{"formula": "A-La₂O₃", "case": "Co atom occupying a La lattice site, charge -1, spin 3/2, about C3v symmetry", "xc": "HSE06", "total spin population on the Co atoms [electrons]": 2.73, "total spin population on the La atoms [electrons]": 0.02, "total spin population on the O atoms [electrons]": 0.25}
{"formula": "SiCl₃OCH₃* ⟶ SiCl₂OCH₃* + Cl* on the Si-terminated ZrSi₂(021) surface (c < a < b)", "xc": "harmonic transition-state theory on RPBE//rev-vdW-DF2", "remark": "an adsorbed state has a lower form, perhaps behind a barrier; the saddle is mainly another motion than the bond's breaking; the reactant is unbound in this method, so this means little", "log10(kf/s⁻¹) at 200 °C": 3.8, "log10(kf/s⁻¹) at 300 °C": 5.1, "log10(kf/s⁻¹) at 400 °C": 6.1}
{"formula": "rutile GeO2", "sg": "P42/mnm", "case": "Cu on Ge's site, net spin 4 μB at charge +1 and 3 μB at charge 0", "xc": "HSE06", "remark": "from an extrapolated curve; such barriers missed their lab check, and real ones can be far lower", "classical electron-capture energy barrier from the crossing of the configuration-coordinate curves, initial charge +1 [eV]": 1.60, "nonradiative electron capture barrier in the Marcus approximation, charge state +1 before capture [eV]": 1.72, "ΔEb for hole capture, q = 0 (classical, from potential energy curves along the configuration coordinate) [eV]": 0.23, "Marcus barrier for valence-band hole capture by the 0 charge state [eV]": 0.23}
{"formula": "a-InZnO (In:Zn = 5:1)", "case": "O atom (neighbours Zn at 1.88 Å (which has 4 O), In at 2.03 Å (5 O), In at 2.08 Å (5 O); 2.62 Å from the defect) at an O vacancy holding one H (charge +1; as H on metal; the missing O was bonded to 3 In; nearest metals In at 2.0 Å, In at 2.3 Å, In at 2.3 Å, Zn at 3.0 Å and In at 3.4 Å)", "xc": "HSE06 on r2SCAN geometries", "remark": "such values missed their lab check; a learned potential made the glass", "¹⁷O quadrupolar coupling constant C_Q [MHz]": 4.42, "quadrupolar asymmetry": 0.54}